DFT results

Compound & Space group & Case & Theory & Result \\
\hline
Fe$_5$B$_3$ & #140 & (101) slab, outermost layer half a plane of B, subsurface Fe, B and Fe & r2SCAN & surface energy 2.8 J/m² \\
hexagonal GaYO$_3$ & #185 & (11-20) slab, outermost layer O, subsurface Ga$_3$O$_5$ & r2SCAN & outer atoms move out from slab middle (O) 0.02 Å \\
BiPt$_2$La$_4$ & #63 & (010) slab, outermost layer half a plane of La, subsurface La & r2SCAN & surface energy 1.0 J/m² \\
RhSnS & P21/c & Se on S's site, in the growth that favours it most & r²SCAN with HSE06 band edges & formation energy with Fermi level in mid gap 0.18 eV \\